SnCs<sub>2</sub>Br<sub>2</sub>Cl<sub>4</sub> in No. 139, selenium atom occupying a bromine lattice site (SeBr), 1 in every 8 substituted; r²SCAN; substitution energy: 2.54 eV
double perovskite BiLuSr<sub>2</sub>O<sub>6</sub>, yttrium atom occupying a lutetium lattice site (YLu), 1 in every 4 substituted; r²SCAN; substitution energy: 0.05 eV
Ba<sub>7</sub>Ca intermetallic in No. 225, hafnium atom occupying a calcium lattice site (HfCa), 1 in every 4 substituted; MS-PBEl (remark: doubtful: it includes the strain energy of another functional's geometry); substitution energy: 3.34 eV
Ti<sub>2</sub>Ni intermetallic in No. 227, lead atom occupying a titanium lattice site (PbTi) (14-fold site), 1 in every 16 substituted; optPBE-vdW; substitution energy: 0.32 eV
LaAg<sub>9</sub>Zn<sub>3</sub> intermetallic in No. 2, lead atom occupying a silver lattice site (PbAg) (10-fold site), 1 in every 18 substituted; r²SCAN+SOC (remark: doubtful: it includes the strain energy of another functional's geometry); substitution energy: 0.47 eV
LiNbO3-type lithium tantalate, niobium atom occupying a lithium lattice site (NbLi), 1 in every 8 substituted; HSE (remark: doubtful: it includes the strain energy of another functional's geometry); substitution energy: 3.40 eV
manganese bismuth vanadium oxide MnBiVO<sub>5</sub> in No. 1, copper atom occupying a manganese lattice site (Cu<sub>Mn</sub>), 1 in every 4 substituted; GGA-PBEsol; substitution energy: 1.67 eV
hafnium vanadium sulfide HfVS<sub>4</sub> in No. 164, bismuth atom occupying a hafnium lattice site (Bi<sub>Hf</sub>), 1 in every 6 substituted; DFT-LDA (remark: doubtful: it includes the strain energy of another functional's geometry); substitution energy: 5.76 eV